FeSbAs (space group Pmn2_1), neutral Fe vacancy (VFe), 24-atom cell, from the pure elements by r2SCAN (remark: doubtful: it includes the strain energy of another functional's geometry) => energy of formation 1.39 eV
ordered In0.5Al0.5P (space group P3m1), neutral In vacancy (VIn) (site 1 of 2), 32-atom cell, from the pure elements by PET-OMat-S (machine-learned potential) => energy of formation 3.81 eV
Ge3N4 (space group I-43d), neutral Li interstitial defect (Li_i), 28-atom cell, from the pure elements by PBEsol => energy of formation 2.38 eV
KInS2 (space group R-3m), neutral antisite In on the K sublattice (InK), 28-atom cell, from the pure elements by SevenNet-l3i5 (machine-learned potential) => energy of formation 1.91 eV
Ta3Sn (space group Pm-3n), neutral Ta-on-Sn antisite, 32-atom cell, Sn-rich by MACE-MPA-0 (machine-learned potential) => energy of formation 0.28 eV
ordered Ge0.75Si0.25 (space group Cm), neutral Si vacancy (VSi) (site 1 of 3), 36-atom cell, Ge-rich by PBEsol (remark: doubtful) => energy of formation 2.23 eV
Hf3Si2 (space group P4/mbm), neutral Si vacancy (VSi), 30-atom cell, Hf-rich by PBEsol => energy of formation 1.47 eV
NaMgAs (space group P4/nmm), neutral antisite Mg on the Na sublattice (MgNa), under -2.4% of biaxial strain in the (001) plane, 24-atom cell, from the pure elements by PET-OMat-S (machine-learned potential) => energy of formation 1.04 eV
β-Sn-type InSb, neutral antisite Sb on the In sublattice (SbIn), 32-atom cell, Sb-rich by PBEsol => energy of formation 0.25 eV
ThGeSe (space group I4/mmm), neutral O interstitial defect (O_i), 30-atom cell, from the pure elements by r2SCAN (remark: doubtful: the cells may differ in a second way, such as a distortion that only some of them made, so their differences needn't come from the stated change) => energy of formation -3.20 eV
LaYO3 (space group P3m1), neutral O self-interstitial (O_i), 30-atom cell, from the pure elements by PBEsol => energy of formation 0.32 eV
Mo6PtAl (space group Pm-3), neutral Pt vacancy (VPt), 32-atom cell, from the pure elements by PET-MAD-S 1.6 (machine-learned potential) => energy of formation 4.41 eV
ordered Sn0.375Si0.125Ge0.5 (space group P3m1), neutral Sn self-interstitial (Sn_i), 32-atom cell, from the pure elements by PET-OMat-S (machine-learned potential) => energy of formation 0.97 eV
ordered Al0.75Ga0.25Sb (space group P-43m), neutral antisite Sb on the Al sublattice (SbAl), 32-atom cell, from the pure elements by PBE (remark: doubtful: it includes the strain energy of another functional's geometry) => energy of formation 2.07 eV
ordered Ga0.8Al0.2P0.2As0.8 (space group P1), neutral As vacancy (VAs) (site 3 of 4), 30-atom cell, from the pure elements by PW91 (remark: doubtful: it includes the strain energy of another functional's geometry) => energy of formation 2.84 eV
ordered Ba0.2Sr0.8O (space group Immm), neutral O vacancy (VO) (site 1 of 3), 30-atom cell, from the pure elements by MACE-MPA-0 (machine-learned potential) => energy of formation 5.47 eV